First-principles data

Na2HfF6 (P-31m, trigonal) / HSE06+BSE / E_b^exc of the direct-exciton ground state: 3.341 eV / first bright exciton energy E_X: 6.955 eV / refractive index n at 589 nm with electron-hole interaction: 1.496